r²SCAN predicts that cubic BaSnO₃ (Pm3̄m) has an electron Frohlich coupling of 1.21, an electron polaron binding of 72 meV, an electron polaron mass of 0.24 m_e, a hole Frohlich coupling of 3.55, a hole polaron binding of 217 meV and a hole polaron mass of 4.2 m_e.
r²SCAN gives CoGe2 (Cmce) (at 300 K) (remark: metallic, and in good metals electrons carry most of the heat; the lattice part leaves out scattering by electrons, so may be too high) an electronic thermal conductivity by Wiedemann Franz at 300 K of 40 W/(m K), a lattice thermal conductivity (a) of 4.8 W/(m K), a lattice thermal conductivity (b) of 6.8 W/(m K) and a lattice thermal conductivity (c) of 6.9 W/(m K).
r2SCAN+U predicts that Ba₃Ta₂VO₉ (P3̄m1) has a computed least direct gap of 1.53 eV and a computed band gap with spin-orbit coupling of 1.27 eV.
r²SCAN predicts that K₂ZnSb(SH)S₃ (P1̄) has a highest polar longitudinal frequency of 2651 cm-1.